We ran r2SCAN meta-GGA on monoclinic Ni₇Fe₁₀O₂₄ (space group C2/m) and found that its density ρ is 5.37 g/cm³, its decomposition energy ΔEd (compound minus competing phases) is 22 meV/atom, its cohesive energy (E_coh) is 5.06 eV per atom and its N(EF) is 0.24 per eV per atom. When Ba3SbAs (space group Pnma) is calculated with r2SCAN meta-GGA, the r2SCAN high-frequency relative permittivity is 7.49. When HfMoO5 (space group Pbcn) is calculated with r2SCAN+rVV10, the magnetic moment is 0.0 μB per atom. When monoclinic Rh₃PtIn₂Sb₂ (space group Pm) is calculated with r2SCAN+rVV10, the density ρ is 10.83 g/cm³, the decomposition energy ΔEd (compound minus competing phases) is 71 meV/atom, the cohesive energy (E_coh) is 4.79 eV per atom and the N(EF) is 0.44 per eV per atom. We ran r2SCAN meta-GGA on orthorhombic Cs₅BaMg₆Mn₆Bi₁₂ (space group Pmm2) and found that its mean atomic volume is 34 Å^3/atom. When Co6AlSi (space group P4/mmm) is calculated with r2SCAN meta-GGA, the magnetic moment is 1.1 μB per atom. When triclinic Y₂Zr₅O₁₃ (space group P1) is calculated with HSE06 hybrid DFT, the theoretical minimum direct energy gap is 5.62 eV and the theoretical SOC-corrected band gap is 5.54 eV. We ran r2SCAN+rVV10 on monoclinic CoGa₂VTe₆ (space group P2₁/m) and found that its density ρ is 6.01 g/cm³, its decomposition energy ΔEd (compound minus competing phases) is 76 meV/atom, its cohesive energy (E_coh) is 3.41 eV per atom and its N(EF) is 0.21 per eV per atom. When monoclinic Ti₃B (space group P2₁/m) is calculated with r2SCAN meta-GGA, the mean atomic volume is 14 Å^3/atom. When AlNb3O6 (space group R-3) is calculated with r2SCAN meta-GGA, the N(EF) is 0.086 per eV per atom. When the (011) surface of BaTiS3 (space group Pnma) is calculated with r2SCAN meta-GGA, the valence band maximum below the vacuum level is 4.5 eV. When MnGeTeO6 (space group P312) is calculated with r2SCAN+U+rVV10, the mean atomic volume is 13 Å^3/atom. When monoclinic Mg₂VO₃ (space group Cm) is calculated with r2SCAN+U, the ΔEf is -2.7 eV per atom. When La3CuO5 (space group P21/m) is calculated with r2SCAN meta-GGA, the ΔEf is -3.1 eV per atom. When cubic Fe₄SiCl₁₂F₄ (space group F4̄3m) is calculated with r2SCAN+U+rVV10, the shear modulus μ is 23 GPa and the Young's modulus (Y) is 57 GPa. When monoclinic HfTiSe₃ (space group P2₁/m) is calculated with r2SCAN+rVV10, the mean atomic volume is 22 Å^3/atom. When LuYMn4 (space group I-4m2) is calculated with DFT (PBEsol), the bulk modulus B0 is 94 GPa. When ZrMoO5 (space group P-1) is calculated with r2SCAN+rVV10, the mean atomic volume is 14 Å^3/atom. We ran G₀W₀@HSE06 with spin-orbit coupling on tetragonal In₂GeSe (space group I4̄2d) and found that its E_inv (G0W0, negative for inverted bands) is 0.49 eV, its G0W0 class margin is 0.49 eV and its lasting inversion energy E_inv at the G_0W_0 level is 0.49 eV. When the (001) surface of Mg3V7Si5O20 (space group C2/m) is calculated with r2SCAN+U, the E_surf is 1.9 J/m2. When tetragonal Mn₂TaGa (space group P4/mmm) is calculated with r2SCAN meta-GGA, the density ρ is 10.43 g/cm³, the decomposition energy ΔEd (compound minus competing phases) is 98 meV/atom, the cohesive energy (E_coh) is 4.43 eV per atom and the N(EF) is 0.47 per eV per atom. When tetragonal La₂TiAu₄O₂ (space group I4/mmm) is calculated with r2SCAN meta-GGA, the ΔEf is -1.7 eV per atom. When orthorhombic InNb₃O₆ (space group Immm) is calculated with r2SCAN meta-GGA, the theoretical bandgap energy is 0.0 eV. We ran r2SCAN meta-GGA on orthorhombic NaMnFeO₅ (space group Cmc2₁) and found that its ΔEf is -1.6 eV per atom.